Computed values

According to rVV10, Tl at the In position (Tl_In) in ordered In0.25Ga0.5Al0.25P (P3m1, trigonal) (site fraction 1/4) (remark: doubtful: it includes the strain energy of another functional's geometry) has a substitution energy of 1.10 eV.
According to GGA-PBEsol, Ti at the vanadium position (Ti_V) in VPt7Ge2 (I4/mmm, tetragonal) (site fraction 1/5) has a substitution energy of -1.76 eV.
According to PET-MAD-S 1.6 (machine-learned potential), Nb at the Si position (Nb_Si) in orthorhombic platinum silicide (Pnma, orthorhombic) (site fraction 1/16) has a substitution energy of 1.55 eV.
At the r²SCAN level, In at the Bi position (In_Bi) in tetragonal zircon bismuth vanadate (I4_1/amd, tetragonal) (site fraction 1/8) shows a substitution energy of -0.36 eV.
According to optPBE-vdW, Pd at the Cu position (Pd_Cu) in ordered CuBS1.5Se0.5 (C2, monoclinic) (site fraction 1/8) (remark: doubtful: it includes the strain energy of another functional's geometry) has a substitution energy of 0.89 eV.
At the r²SCAN level, Re at the Ge position (Re_Ge) in lithium niobate-type zinc metagermanate (site fraction 1/8) (remark: doubtful) shows a substitution energy of 1.33 eV.
At the r2SCAN+D3(BJ) level, As substituting for Se (site 3 of 3) in Ga4Se3S (Pmc21) (1 in 12) shows a substitution energy of 1.77 eV.
According to GGA-PBEsol, Ag at the Ti position (Ag_Ti) in TiCoSi (P-62m, hexagonal) (site fraction 1/9) has a substitution energy of 2.56 eV.
According to PBEsol+D3(BJ), Pb at the In position (Pb_In) in BaCa2Mg2In2 (R-3m, rhombohedral) (site fraction 1/8) (remark: doubtful: it includes the strain energy of another functional's geometry) has a substitution energy of -0.49 eV.
According to r2SCAN+D3(BJ), Y at the Hf position (Y_Hf) in half-Heusler HfIrSb (site fraction 1/16) has a substitution energy of 0.27 eV.
At the r2SCAN+rVV10 level, Cu substituting for Pd in Zr2Pd2InSb (I-42d) (1 in 8) (remark: doubtful: it includes the strain energy of another functional's geometry) shows a substitution energy of 1.68 eV.
At the r2SCAN+rVV10 level, Li substituting for Pd (4-fold site) in Pd2Si (P31m) (1 in 18) shows a substitution energy of 0.54 eV.
At the HSE level, As at the P position (As_P) (site 2 of 3) in Y2RuNi3P4 (P-4m2, tetragonal) (site fraction 1/16) shows a substitution energy of 0.60 eV.
At the GGA-PBEsol level, Al substituting for Zn (next to 4 Ta and 8 Zn) in TaZn3 (P4/mmm) (1 in 24) shows a substitution energy of 0.14 eV.
At the optB86b-vdW level, Na at the K position (Na_K) in potassium trifluorostannate(II) (KSnF3) (P2_1/m, monoclinic) (site fraction 1/6) (remark: doubtful: it includes the strain energy of another functional's geometry) shows a substitution energy of 0.41 eV.
According to GGA-PBEsol, Sb at the Bi position (Sb_Bi) in BaPd4Bi2 (P4_2/mnm, tetragonal) (site fraction 1/8) has a substitution energy of -0.62 eV.